{"formula": "USn", "sg": "R-3m", "case": "+2.4% uniaxial strain along [0001]", "xc": "DFT-PBEsol", "lowest ω_opt(Γ) (< 0 if imaginary) [1/cm]": 55.19}
{"formula": "Pb3SSe2", "sg": "P-3m1", "case": "+1.5% biaxial strain in the (0001) plane, other dimensions held", "xc": "DFT-PBEsol", "lowest ω_opt(Γ) (< 0 if imaginary) [1/cm]": 27.51}
{"formula": "TiNb3B4", "sg": "Pmm2, no. 25", "xc": "PET-OMat-S (machine-learned potential)", "lowest ω_opt(Γ) (< 0 if imaginary) [1/cm]": 160.9}
{"formula": "WTi2Ge3", "sg": "Amm2, no. 38", "xc": "PET-OMat-S (machine-learned potential)", "lowest ω_opt(Γ) (< 0 if imaginary) [1/cm]": 72.28}
{"formula": "Ir4CuZnGa2", "sg": "P4/mmm", "xc": "PET-MAD-S 1.6 (machine-learned potential)", "lowest ω_opt(Γ) (< 0 if imaginary) [1/cm]": 58.84}
{"formula": "Zr2FeNi9", "sg": "P4/mmm, no. 123", "xc": "DFT-PBEsol", "lowest ω_opt(Γ) (< 0 if imaginary) [1/cm]": 100.7}
{"formula": "RbCd4P2As", "sg": "R-3m, no. 166", "xc": "PET-OMat-S (machine-learned potential)", "lowest ω_opt(Γ) (< 0 if imaginary) [1/cm]": 40.58}
{"formula": "SnHg3S4", "sg": "P-43m", "xc": "BLYP", "lowest ω_opt(Γ) (< 0 if imaginary) [1/cm]": 20.68, "birefringence Δn (n_e − n_o)": 0.000}
{"formula": "Pb2Cd2SeTe3", "sg": "I4/mmm, no. 139", "xc": "PET-MAD-S 1.6 (machine-learned potential)", "lowest ω_opt(Γ) (< 0 if imaginary) [1/cm]": -50.77}
{"formula": "Zr2Ni3Cu3", "sg": "R32", "xc": "EAM (force field)", "lowest ω_opt(Γ) (< 0 if imaginary) [1/cm]": 62.22}
{"formula": "cadmium sulfide", "sg": "P63mc, no. 186", "xc": "DFT-PBEsol", "lowest ω_opt(Γ) (< 0 if imaginary) [1/cm]": 36.67}
{"formula": "Li2MgC2O6", "sg": "R-3", "xc": "DFT-PBEsol", "lowest ω_opt(Γ) (< 0 if imaginary) [1/cm]": 118.9}
{"formula": "PdCo2PtSn2", "sg": "P3m1, no. 156", "xc": "DFT-PBEsol", "lowest ω_opt(Γ) (< 0 if imaginary) [1/cm]": 68.83}
{"formula": "ordered OsAl1.5Ga0.5", "sg": "C2, no. 5", "xc": "PET-OMat-S (machine-learned potential)", "lowest ω_opt(Γ) (< 0 if imaginary) [1/cm]": 110.9}
{"formula": "NbRu5NiAl5", "sg": "I-4m2, no. 119", "xc": "SevenNet-l3i5 (machine-learned potential)", "lowest ω_opt(Γ) (< 0 if imaginary) [1/cm]": 94.67}
{"formula": "Rb2SnCl4I2", "sg": "I4/mmm, no. 139", "xc": "MACE-MPA-0 (machine-learned potential)", "lowest ω_opt(Γ) (< 0 if imaginary) [1/cm]": -28.32}